zirconium carbide (Fm$\bar{3}$m), Sn diffusion by exchange with a vacancy, replacing carbon, with a carbon-site vacancy as its partner by r²SCAN → local magnetic moment on Sn in the most stable configuration 0 μ_B, relaxation volume in the lowest-energy state 21.3 Å³, closest Sn-Zr contact in the lowest-energy structure 2.59 angstrom, closest Sn-C contact in the lowest-energy structure 3.31 angstrom